* BiIrCl6 (space group C2): r²SCAN+rVV10 principal EFG component Vzz at the Ir site -2.09 ×10²¹ V/m², Ir quadrupolar asymmetry parameter ηQ 0.80
* AuGa₈ (space group I4/mmm): r2SCAN meta-GGA principal EFG component Vzz at the Au site -0.96 ×10²¹ V/m², Au quadrupolar asymmetry parameter ηQ 0.00, magnitude of the Au quadrupole coupling constant 12.7 MHz, highest pure quadrupole resonance frequency of gold 6.33 MHz
* C₁₂H₂₄HgI₂O₆ (space group C2/m): r²SCAN+rVV10 principal EFG component Vzz at the Hg site -46.5 ×10²¹ V/m², Hg quadrupolar asymmetry parameter ηQ 0.01, magnitude of the Hg quadrupole coupling constant 435 MHz, highest pure quadrupole resonance frequency of mercury 218 MHz
* Fe2IrPd (space group Pmmm): r2SCAN meta-GGA principal EFG component Vzz at the Ir site 6.95 ×10²¹ V/m², Ir quadrupolar asymmetry parameter ηQ 0.97, magnitude of the Ir quadrupole coupling constant 137 MHz, highest pure quadrupole resonance frequency of iridium 78.6 MHz
* Hg₂Nb₂O₇ pyrochlore: r2SCAN meta-GGA principal EFG component Vzz at the Hg site -24.5 ×10²¹ V/m², Hg quadrupolar asymmetry parameter ηQ 0.00, magnitude of the Hg quadrupole coupling constant 229 MHz, highest pure quadrupole resonance frequency of mercury 115 MHz
* Mo₂Rh₅Ir (space group Amm2): r2SCAN meta-GGA principal EFG component Vzz at the Ir site -4.35 ×10²¹ V/m², Ir quadrupolar asymmetry parameter ηQ 0.66, magnitude of the Ir quadrupole coupling constant 85.8 MHz, highest pure quadrupole resonance frequency of iridium 45.9 MHz
* Mg₄PtZn₂ (space group R-3m): r2SCAN meta-GGA principal EFG component Vzz at the Pt site 5.02 ×10²¹ V/m², Pt quadrupolar asymmetry parameter ηQ 0.00
* Cs3Na2HgF9 (space group P-3m1): r2SCAN meta-GGA principal EFG component Vzz at the Hg site 0.82 ×10²¹ V/m², Hg quadrupolar asymmetry parameter ηQ 0.00
* Pt₂FeAl (space group P4/mmm): r2SCAN meta-GGA principal EFG component Vzz at the Pt site 8.41 ×10²¹ V/m², Pt quadrupolar asymmetry parameter ηQ 0.00
* CsLiAuSb (space group R3m): r²SCAN+rVV10 principal EFG component Vzz at the Au site 38.8 ×10²¹ V/m², Au quadrupolar asymmetry parameter ηQ 0.00, magnitude of the Au quadrupole coupling constant 513 MHz, highest pure quadrupole resonance frequency of gold 256 MHz
* Mg₂Pd₅Au (space group I4/mmm): r2SCAN meta-GGA principal EFG component Vzz at the Au site -13.9 ×10²¹ V/m², Au quadrupolar asymmetry parameter ηQ 0.00
* LaIrPdSb2 (space group P4/nmm): r2SCAN meta-GGA principal EFG component Vzz at the Ir site -8.96 ×10²¹ V/m², Ir quadrupolar asymmetry parameter ηQ 0.00
* Ag₂HgOCl₂ (space group Cmc2₁): r2SCAN meta-GGA principal EFG component Vzz at the Hg site -59.9 ×10²¹ V/m², Hg quadrupolar asymmetry parameter ηQ 0.03, magnitude of the Hg quadrupole coupling constant 561 MHz, highest pure quadrupole resonance frequency of mercury 280 MHz
* MnIrGa (space group Pnma): r2SCAN meta-GGA principal EFG component Vzz at the Ir site 11.9 ×10²¹ V/m², Ir quadrupolar asymmetry parameter ηQ 0.48
* Pd₆AuH₃ (space group P1): r2SCAN meta-GGA principal EFG component Vzz at the Au site 0.91 ×10²¹ V/m², Au quadrupolar asymmetry parameter ηQ 0.84, magnitude of the Au quadrupole coupling constant 12.0 MHz, highest pure quadrupole resonance frequency of gold 6.67 MHz
* AgHgRhCl₆ (space group P-31c): r2SCAN meta-GGA principal EFG component Vzz at the Hg site 8.36 ×10²¹ V/m², Hg quadrupolar asymmetry parameter ηQ 0.00, magnitude of the Hg quadrupole coupling constant 78.3 MHz, highest pure quadrupole resonance frequency of mercury 39.1 MHz